- HfTeSe2S2 (P-1, No. 2): PET-MAD-S 1.6+D3(BJ) (machine-learned potential) heat of formation -0.86 eV per atom
- ordered Al0.6Ga0.4As (Imm2, No. 44): r2SCAN heat of formation -0.56 eV per atom
- Ir2Cu3Al3 (P-62m): SevenNet-l3i5 (machine-learned potential) heat of formation -0.45 eV per atom
- YV2Ga2 (I4/mmm, No. 139): OFR2 heat of formation -0.32 eV per atom
- Mn2PtNi9 (P-3m1): MACE-MPA-0 (machine-learned potential) heat of formation -0.10 eV per atom
- CsBeAs (P-6m2): MS2 heat of formation -0.41 eV per atom
- In2AlSb3 (Cm, No. 8): SOGGA heat of formation -0.02 eV per atom
- TiTa2W3 (P4/mmm, No. 123): HSE06 heat of formation 0.01 eV per atom
- K2HgSiSe4 (I-42m, No. 121): PET-MAD-S 1.6 (machine-learned potential) heat of formation -0.92 eV per atom
- Mg2LaZn4 (I4/mmm, No. 139): HSE06 (remark: doubtful: it includes the strain energy of another functional's geometry) heat of formation -0.24 eV per atom
- ZnHgWO4 (Cc): HSE06 heat of formation -1.58 eV per atom
- GaAlNSb (Pmn21, No. 31): vdW-DF3-opt2 (remark: doubtful: it includes the strain energy of another functional's geometry) heat of formation -0.20 eV per atom
- ordered Sr0.5Ca0.5S2 (P2/c, No. 13): r2SCAN heat of formation -1.58 eV per atom
- ZnSnBi2 (I-42d, No. 122): vdW-DF-cx (remark: doubtful: it includes the strain energy of another functional's geometry) heat of formation 0.12 eV per atom
- CaAs2 (Cmcm, No. 63): PBEsol heat of formation -0.73 eV per atom
- ordered CGe0.5Si3.5 (R3m, No. 160): PBEsol+SOC (remark: doubtful: it includes the strain energy of another functional's geometry) heat of formation 0.30 eV per atom